* brookite TiO₂, electron transport: r2SCAN + SOC S at carrier concentration 1e+18 cm⁻³ and T = 600 K -672 μV K⁻¹, S at carrier concentration 1e+19 cm⁻³ and T = 600 K -474 μV K⁻¹, S at carrier concentration 1e+20 cm⁻³ and T = 600 K -278 μV K⁻¹, S at carrier concentration 1e+21 cm⁻³ and T = 600 K -101 μV K⁻¹
* CdInPSe [R3m], electron transport: r2SCAN + SOC S at carrier concentration 1e+18 cm⁻³ and T = 600 K -274 μV K⁻¹, S at carrier concentration 1e+19 cm⁻³ and T = 600 K -113 μV K⁻¹
* NaDyS2 [R-3m], holes: r2SCAN + SOC S at carrier concentration 1e+18 cm⁻³ and T = 600 K 694 μV K⁻¹, S at carrier concentration 1e+19 cm⁻³ and T = 600 K 496 μV K⁻¹, S at carrier concentration 1e+20 cm⁻³ and T = 600 K 308 μV K⁻¹, S at carrier concentration 1e+21 cm⁻³ and T = 600 K 150 μV K⁻¹
* K₃V₅O₁₄ [P31m], electron transport: HSE06 + SOC S at carrier concentration 1e+18 cm⁻³ and T = 600 K -749 μV K⁻¹, S at carrier concentration 1e+19 cm⁻³ and T = 600 K -551 μV K⁻¹, S at carrier concentration 1e+20 cm⁻³ and T = 600 K -353 μV K⁻¹, S at carrier concentration 1e+21 cm⁻³ and T = 600 K -158 μV K⁻¹
* Be4TeO7 [F-43m], electrons: r2SCAN + SOC S at carrier concentration 1e+18 cm⁻³ and T = 600 K -446 μV K⁻¹, S at carrier concentration 1e+19 cm⁻³ and T = 600 K -252 μV K⁻¹, S at carrier concentration 1e+20 cm⁻³ and T = 600 K -93 μV K⁻¹
* Tl4V2O7 [P-3m1], holes: HSE06 + SOC S at carrier concentration 1e+18 cm⁻³ and T = 600 K 535 μV K⁻¹, S at carrier concentration 1e+19 cm⁻³ and T = 600 K 339 μV K⁻¹, S at carrier concentration 1e+20 cm⁻³ and T = 600 K 161 μV K⁻¹, S at carrier concentration 1e+21 cm⁻³ and T = 600 K 62 μV K⁻¹
* ordered BeTe₀.₅Se₀.₅ [I4̄2d], hole transport: HSE06 + SOC S at carrier concentration 1e+18 cm⁻³ and T = 600 K 570 μV K⁻¹, S at carrier concentration 1e+19 cm⁻³ and T = 600 K 374 μV K⁻¹, S at carrier concentration 1e+20 cm⁻³ and T = 600 K 194 μV K⁻¹, S at carrier concentration 1e+21 cm⁻³ and T = 600 K 71 μV K⁻¹
* Ag₂PtF₆ [R3̄], electron transport: r2SCAN + SOC (remark: The electrons are so heavy that they may hop rather than move in bands, which the calculation assumes) S at carrier concentration 1e+18 cm⁻³ and T = 600 K -821 μV K⁻¹, S at carrier concentration 1e+19 cm⁻³ and T = 600 K -623 μV K⁻¹, S at carrier concentration 1e+20 cm⁻³ and T = 600 K -424 μV K⁻¹, S at carrier concentration 1e+21 cm⁻³ and T = 600 K -225 μV K⁻¹